clean (110) facet of Mo, reaction [C4H11O3Si]H* + MoCl5 → [C4H11O3Si]MoCl4* + HCl at a full inhibitor layer of butyltrihydroxysilane (bound by Si(nBu)(OH)3 → SiC4H11O3* + ½ H2; 5.2 per nm²), surface cell area 1.54 nm²; rev-vdW-DF2//r²SCAN+rVV10 (remark: not checked against measurements; an unconfirmed saddle; the adsorbed precursor is ionized, so this holds only at about one per cell; the reference layer relaxed to a lower form); E_TS − E_IS, with the adsorbed state as initial state (IS): 1.69 eV
amorphous HfO2 with 6.7 OH per nm², reaction O-H* + MoCl5 → O-MoCl4* + HCl at a full inhibitor layer of bis(dimethylamino)dimethylsilane (bound by SiMe2(NMe2)2 + H* → SiC4H12N* + C2H7N; 1.7 per nm²), less one molecule per cell,, 1.19 nm² cell, gas at 10 Pa; transition-state theory on HSE06-D3(BJ)//r²SCAN+rVV10 (remark: not checked against measurements; an unconfirmed saddle; its electronic state is in doubt; one patch of a glass that a learned potential made; with estimated vibrations); log₁₀ of the net reaction rate per surface site (s⁻¹) at 250 °C, side reactions ignored: 4.1; log₁₀ of the net reaction rate per surface site (s⁻¹) at 400 °C, side reactions ignored: 4.1; log₁₀ of the net reaction rate per surface site (s⁻¹) at 550 °C, side reactions ignored: 4.0
NH-terminated TiN(111) (a full NH monolayer on the sites of the next N layer), reaction Mo(CO)6 → Mo(CO)5* + CO, supercell area 0.93 nm², p_gas = 10 Pa; transition-state theory on optB88-vdW//r²SCAN+rVV10 (remark: not checked against measurements); Arrhenius-form activation energy for release of the gaseous product from the surface at 250 °C: 0.17 eV; decadic logarithm of the rate constant for release of the gaseous product from the surface in s⁻¹ at 250 °C: 12.0
α-cristobalite SiO2(101) with 4.9 single silanols per nm², reaction Mo(CO)6 → Mo(CO)5* + CO, 1.63 nm² cell; rev-vdW-DF2//r²SCAN+rVV10 (remark: not checked against measurements); reaction energy with the products still adsorbed, referenced to the separated reactants: 0.40 eV; reaction energy from the separated reactants to the separated products: 0.55 eV; byproduct desorption energy, E_des: 0.16 eV
bare W(110), WF6 adsorbed, 1.13 nm² cell, gas at 10 Pa; transition-state theory on rev-vdW-DF2//r²SCAN+rVV10 (remark: this method missed its lab check on desorption; a lower, reacted state exists); common logarithm of the fraction of sites occupied by the intact molecule at equilibrium at 250 °C, disregarding reactions: 0.0
bare Ru(0001), tricarbonyl(trimethylenemethane)ruthenium adsorbed on a full inhibitor layer of butylamine (bound by BuNH2 → C4H10N* + ½ H2; 2.5 per nm²), 1.57 nm² cell, gas at 10 Pa; transition-state theory on r²SCAN+rVV10 (remark: not checked against measurements; it binds more strongly between the inhibitors; with estimated vibrations); common logarithm of the fraction of sites occupied by the intact molecule at equilibrium at 250 °C, disregarding reactions: -8.4
amorphous Si3N4 with 4.3 NH2 and 4.3 NH per nm², reaction [C8H18O3P]* + Mo(CO)6 → [C8H18O3P]Mo(CO)5* + CO at a full inhibitor layer of octylphosphonic acid (bound by OctPO3H2 + NH2* → PC8H18O3* + NH3; 4.3 per nm²), 1.16 nm² cell, gas at 10 Pa; transition-state theory on HSE06-D3(BJ)//r²SCAN+rVV10 (remark: not checked against measurements; from a constrained structure, not a true saddle; its edge-sharing tetrahedra may be unusually reactive; one patch of a glass that a learned potential made; the slab has a lower form; with estimated vibrations); E_a(from adsorbed state, 250 °C) in the Arrhenius rate law: 4.84 eV; base-10 logarithm of the unimolecular rate constant from the adsorbed state in s⁻¹ at 250 °C: -34.4; log10 of the fraction of impinging molecules that react at 250 °C: -46.9
clean TiC(100) surface, reaction Ru(EtCp)2 → C14H17Ru* + H* (by C-H scission; Ru(EtCp)2 = bis(ethylcyclopentadienyl)ruthenium) at a full inhibitor layer of butanethiol (bound by BuSH → C4H9S* + H*; 2.5 per nm²), less one molecule per cell,, supercell area 1.21 nm², p_gas = 10 Pa; transition-state theory on rev-vdW-DF2//r²SCAN+rVV10 (remark: not checked against measurements; an unconfirmed saddle; with estimated vibrations); E_a(from adsorbed state, 250 °C) in the Arrhenius rate law: 1.97 eV; base-10 logarithm of the unimolecular rate constant from the adsorbed state in s⁻¹ at 250 °C: -5.9; log10 of the backward rate constant (s⁻¹) at 250 °C: 4.0; log10 of the one-way (forward) rate per site in s⁻¹ at 250 °C, with no reverse reaction: -10.7